Simulation summary

When the step running along the [-12-10] direction on the (10-10) facet of hexagonal Co (cobalt) (space group P6₃/mmc, #194) (monolayer-high step on the unreconstructed (40-41) vicinal surface, 15.8 Å wide terraces with closely spaced top two planes, PBEsol minimum-energy edge termination with 8-fold coordinated Co as its least coordinated atom) is calculated with LDA on rescaled PBEsol geometries (remark: the same calculation in r2SCAN+rVV10 missed its lab check), the ledge formation energy per edge repeat unit is 334 meV and the step energy per unit length is 137.6 meV/Å. We ran r2SCAN on an O atom (bonded to 3 In and 1 Ga; 3.07 Å from the defect) at interstitial H (charge -1; as H on metal; nearest metals In at 1.8 Å, Zn at 2.7 Å, In at 2.9 Å, In at 3.3 Å and Ga at 3.3 Å) in amorphous In-Ga-Zn oxide (In:Ga:Zn = 10:1:1) (remark: such values missed their lab check; a learned potential made the glass; the structure isn't a minimum in HSE06; usually not the lowest form at this charge) and found that its ¹⁷O NMR quadrupolar coupling parameter C_Q is -2.64 MHz and its electric-field-gradient (EFG) asymmetry η is 0.15. When the C_Al–La_Al complex in corundum (alumina) (charge +2, spin 1/2, about C1 symmetry, nucleus: Al with 5 O at 1.79 to 1.97 Å, 2.69 Å from the atom with the most spin) is calculated with HSE06 (remark: the isotropic part lacks core polarization), the isotropic ²⁷Al HFCC is -11.5 MHz and the ²⁷Al anisotropic hyperfine constant b (A∥ = a + 2b) is 0.70 MHz. When the Sb_Si–v_Si complex in zinc-blende GeSi (ordered alloy, total magnetic moment 0 μB for q = +1 and 1 μB for q = 0) is calculated with HISS (remark: the same atoms are lower as another defect; the spin is unsure), the mass-weighted atomic displacement between the relaxed +1 and 0 charge states is 2.61 amu^½ Å and the maximum displacement of any atom between the q = +1 and q = 0 geometries is 0.13 Å. When H in-diffusion at Ni/Si-terminated NiSi(010) (axes b < a < c, the most weakly bound atom of an adsorbed layer of 10.4 H atoms/nm² (6 per cell), with the others left on the surface, from its most stable site on the surface to that up to 2.15 Å deep, no tunneling) is calculated with rev-vdW-DF2 + harmonic transition-state theory (remark: not checked against measurements), the base-10 logarithm of the rate constant in s⁻¹ at 200 °C is 0.8, the base-10 logarithm of the rate constant in s⁻¹ at 300 °C is 2.9 and the base-10 logarithm of the rate constant in s⁻¹ at 400 °C is 4.4. When Liᵢ in tetragonal AlInP₂ (space group P-4m2, #115) (chemical potentials referenced to the elemental phases) is calculated with r²SCAN with HSE06 band edges (remark: a lower state may be missing; not checked against measurements), the formation energy with the Fermi level at midgap is -0.54 eV and the lowest-formation-energy charge state at midgap is 1 e. When Al3Sc (space group Pm-3m) (L12 structure, in tension along [221], other stresses relaxed) is calculated with r2SCAN, the smallest aluminum–aluminum separation at maximum stress between atoms that were neighbours at zero strain is 2.82 Å, the max. Al-Al interatomic distance at max. stress (zero-strain neighbor list) is 3.41 Å, the min. Al-Sc distance at max. stress (neighbors defined at zero strain) is 2.82 Å and the largest separation of initially neighbouring aluminum and scandium atoms at the highest stress reached is 3.41 Å. We ran PBEsol on randomly distributed substitutional Mo on Cu sites in cubic Cu (copper) (space group Fm-3m, #225) (12.0 per 100 host sites, ferromagnetic initial configuration) (remark: relaxed without spin) and found that its mean absolute local magnetic moment is 0.00 μB and its maximum magnitude of the on-site magnetic moment is 0.00 μB. We ran r2SCAN on Be on Si's site next to Cl on C's site in 4H-SiC (space group P63mc) (on the hexagonal site of C and the quasi-cubic site of Si, net spin 0 μB at charge +1 and 1 μB at charge 0, in a metastable form at charge +1) (remark: depends on the cell's size; such energies were too low in their lab check) and found that its vertical photoluminescence energy for electron capture at charge +1 is 0.09 eV, its vertical absorption energy for exciting an electron from the defect at charge 0 to the conduction band is 1.23 eV, its vertical emission energy for radiative hole capture at charge state 0 is 1.38 eV and its vertical absorption energy for exciting a valence band electron to the defect at charge +1 is 2.52 eV. We ran LAK on r²SCAN geometries on an H atom (of a hydroxyl; nearest O at 1.027 and 1.47 Å; its O has In at 2.23 Å (which has 6 O), In at 2.24 Å (5 O), In at 2.35 Å (6 O)) at interstitial H (charge -1; as a hydroxyl; nearest metals In at 2.3 Å, In at 2.4 Å, In at 2.7 Å, In at 2.9 Å and In at 2.9 Å) in amorphous In-Ga oxide (In:Ga = 3:1) (remark: such values missed their lab check, which had only other elements; a learned potential made the glass; metals trap two of the electrons, and in HSE06 such forms are almost never as stable as charge +1) and found that its ²H quadrupole coupling C_Q (eQV_zz/h) is 0.128 MHz and its electric-field-gradient (EFG) asymmetry η is 0.17. We ran collision-limit rate theory on ωB97M-V//ωB97X-D3(BJ) on the gas-phase ligand-exchange reaction TiH₃Br + SiH₄ → TiH₄ + SiH₃Br (remark: not checked against measurements; no saddle was found, and the real rate may be far lower) and found that its log10 of an upper bound on the fraction of collisions that lead to reaction at 100 °C in the high-pressure limit is -17.2, its log10 of an upper bound on the fraction of collisions that lead to reaction at 200 °C in the high-pressure limit is -13.6, its log10 of an upper bound on the fraction of collisions that lead to reaction at 300 °C in the high-pressure limit is -11.3 and its log10 of an upper bound on the fraction of collisions that lead to reaction at 400 °C in the high-pressure limit is -9.6. When a T-phase (P42/nmc) Hf₀.₅Zr₀.₅O₂ (110) film with 6 layers of metal ions and vacuum on both sides (indices based on a 3.6 × 3.6 × 5.2 Å unit cell, layered Hf/Zr ordering, 2 adsorbed HCl per face, 26 Å² surface cell) is calculated with LDA on r²SCAN+rVV10 geometries (remark: not checked against measurements; the bare film is only metastable; it may have no barrier to the lower form; only metastable), the average adsorption energy E_ads per HCl molecule, referenced to the clean slab (negative if favourable) is -2.015 eV. We ran HSE06+rVV10 on r²SCAN+rVV10 geometries on single Ag atom on unsupported 1H-phase WSe₂ monolayer with one W atom removed (remark: not checked against measurements; leaving the opening costs more) and found that its through-plane migration barrier across the sheet from the deepest site is 0.07 eV. When the dissociation of adsorbed SiH₂I₂ into adsorbed SiH₂I and I on Cl-covered, Si-terminated tetragonal MoSi₂(112) (8.1 Cl nm⁻²) (supercell area of 1.24 nm²) is calculated with optB88-vdW//rev-vdW-DF2 (remark: not checked against measurements; the surface itself rearranges; the layer rearranges into a higher form than its reference, and a lower one may exist; the layer rearranges into a lower form than its reference; the layer has a lower arrangement that the search missed; may include a further rebuilding of the surface), the reaction energy with each species adsorbed separately is 1.25 eV. We ran r²SCAN+rVV10 on Pt(MeCp)Me3 adsorbed on bare Cu2O(111) (molecular adsorption, coverage 0.81 nm⁻²) (remark: partly dissociated, with a bond stretched by over 18%) and found that its largest change in C-H bond length on adsorption is 0.043 Å. We ran CCSD(T)//ωB97X-D3(BJ) on the fragmentation of an isolated CoBr(CO)₃ molecule into CoBr(CO)₂⁻ and CO upon electron attachment (remark: not checked against measurements; some of this molecule's thresholds have a large triples correction; a ground state's spin is unsure) and found that its thermochemical threshold E_th(0 K) is -1.01 eV.